First-principles data

| crystal | case | functional | remark | result |
|---|---|---|---|---|
| dissociation of adsorbed AlH(CH$_{3}$)$_{2}$Cl into adsorbed AlH(CH$_{3}$)$_{2}$ and Cl on the Al/Ni-terminated NiAl(110) surface | - | harmonic transition-state theory on optB88-vdW//rev-vdW-DF2 | the same calculation in rev-vdW-DF2 missed its lab check on barriers | log10(k$_{f}$/s⁻¹) at 200 °C 8.5; log10(k$_{f}$/s⁻¹) at 300 °C 9.2; log10(k$_{f}$/s⁻¹) at 400 °C 9.8; log10(k$_{rev}$/s⁻¹) at 300 °C, per site at unit coverages 7.2 |
| a-HfO$_{2}$ between two TiN(001) contacts (5.2 extra O/nm²) | Hf atom (bonded to 7 O at 2.07 to 2.38 Å and 1 F at 2.61 Å; bonded to the added F; 3.4 Å into the amorphous HfO2 from the electrode's outer plane) at F on O's site (1.9 Å into the amorphous HfO2 from the electrode's outer plane) in a stack | r²SCAN ΔSCF | atoms' shifts narrowly missed their lab check; one small model of the interface; the stack has a lower, rebuilt form; a final state screened by an electron from the metal, up to 1 eV under the poorly screened one; the shift's zero is unsure by a few tenths of an eV; the frozen core made Hf's shifts 21% too large in test molecules | Hf 4f binding energy shift with respect to the average in defect-free amorphous HfO$_{2}$ at 3–5.5 Å from the metal 0.68 eV |
| gas-phase dissociative attachment (e + BH$_{2}$(OH$_{2}$) → H + BH(OH$_{2}$)⁻, anion made up of weakly associated fragments) | - | PBE0-D3(BJ)//ωB97X-D3(BJ) | not checked against measurements; the neutral has a lower form | 0 K thermochemical limit for the reaction 0.19 eV |
| diamond cubic silicon | $\mathrm{Si_{i}}$-$\mathrm{B_{Si}}$ associate, charge 0, spin 1/2, about Cs symmetry, nucleus: Si with 4 Si at 2.34 to 2.35 Å, 3.48 Å from the atom with the most spin, mean of 2 alike | HSE | this charge is never the stable one; the isotropic part lacks core polarization | eigenvalue of A(²⁹Si) closest to zero -23.3 MHz; ²⁹Si A-tensor principal component of second-largest magnitude -24.7 MHz; ²⁹Si HF tensor principal value A$_{ii}$ (largest in magnitude) -34.0 MHz |
| H-terminated Si$_{0.5}$Ge$_{0.5}$(100)-(2×1) (one H per dimer atom) | reaction GeH4 → GeH3* + H* (opening one of the surface's Si-Ge bonds), 1.22 nm² surface unit cell, gas-phase pressure of 10 Pa | transition-state theory on optB88-vdW//r²SCAN+rVV10 | r2SCAN+rVV10 missed its lab check on sticking probabilities; one random arrangement of the alloy; with estimated vibrations | log10 k$_{fwd}$ (k$_{fwd}$ in s⁻¹, adsorbed reactant) at 250 °C -5.4 |
| YBr⁻ formation by electron attachment to gas-phase YOBr with loss of a neutral oxygen atom | - | B2GP-PLYP-D3(BJ)//ωB97X-D3(BJ) | not checked against measurements | 0 K thermochemical limit for the reaction 6.11 eV |
| one K atom on free-standing monolayer 1H-MoS2 with two S vacancies, one in each face and as close as they can be | - | r²SCAN+rVV10 | not checked against measurements | through-sheet diffusion barrier from where the atom lands 7.79 eV |
| dissociative (e,2e) reaction of gas-phase TaH$_{2}$Cl leading to neutral TaH$_{2}$ and the Cl⁺ ion | - | CCSD(T)//ωB97X-D3(BJ) | not checked against measurements; a ground state's spin is unsure | 0 K thermochemical limit for the reaction 18.15 eV |
| amorphous HfO$_{2}$ with 6.7 F/nm² | reaction Hf* + F* + Hacac(g) → Hf(acac)* + HF(g) at a top Hf atom (originally bonded to 5 F and 1 O), 1.19 nm² slab cell | HSE06-D3(BJ)//r²SCAN+rVV10 | not checked against measurements; a state may be metastable; one patch of a glass that a learned potential made; the surface is metastable, as it has a lower form | ligand uptake energy (negative = exothermic) -0.48 eV |
| pair of neutral Se and Kr atoms in vacuum | lowest electronic state found, unrestricted calculation | scalar-relativistic r²SCAN | - | number of spin-up minus spin-down electrons with the atoms 0.7 Å apart 0.00; number of spin-up minus spin-down electrons with the atoms 0.8 Å apart 0.00; number of spin-up minus spin-down electrons with the atoms 0.9 Å apart 0.00; number of spin-up minus spin-down electrons with the atoms 1 Å apart 0.00; number of spin-up minus spin-down electrons with the atoms 1.1 Å apart 0.00; number of spin-up minus spin-down electrons with the atoms 1.2 Å apart 0.00 |
| clean RuAl(110) slab | surface Ru atom (bonded to 6 Al and 4 Ru, and to F of the adsorbate; level with the adsorbate-free surface's top heavy atom) beside intact adsorbed WF6, adsorption density 1.00 nm⁻² | PBEsol ΔSCF on r²SCAN+rVV10 geometries | its lab check passed, but had no case like this; partly dissociated, with a bond stretched by over 18%; at best metastable, as a reacted form is lower | Ru 3d5/2 CLS relative to the substrate component -0.02 eV |
| ClF3 adsorbed on bare anatase TiO2(101) | coverage 0.86 per nm², reacted: split into F2Cl (on O) and F (on Ti), 1 Cl-F bond opened | RPBE-D3//r²SCAN+rVV10 | not checked against measurements; other products may be lower | reactive adsorption energy relative to the gas-phase molecule (negative = exothermic) -0.89 eV |
| amorphous Ga-Zn oxide (Ga:Zn = 2:1) | O atom (bonded to 2 Ga and 1 Zn; 2.76 Å from the defect) at an O vacancy (charge +2; the missing O was bonded to 2 Ga and 1 Zn; nearest metals Zn at 2.6 Å, Ga at 2.9 Å, Ga at 3.0 Å, Ga at 3.1 Å and Ga at 3.2 Å) | LAK on r²SCAN geometries | such values missed their lab check; a learned potential made the glass | C_Q (e²qQ/h) of ¹⁷O -6.06 MHz |
| dissociative (e,2e) reaction of gas-phase AsHBr leading to neutral AsBr and the H⁺ ion | - | CCSD(T)//ωB97X-D3(BJ) | not checked against measurements | 0 K thermochemical limit for the reaction 16.33 eV |
| interstitial Pt in amorphous Ta$_{2}$N | geometry-optimized from the largest cavities, site average | r²SCAN | not checked against measurements; a learned potential made the glass | E$_{sol}$ (ref. bulk Pt) -1.08 eV |
| isolated HF molecule on defect-free, free-standing hexagonal bilayer SiO$_{2}$ | at its physisorption site | r²SCAN+rVV10 | - | net spin magnetic moment μ$_{s}$ 0.00 μ_B |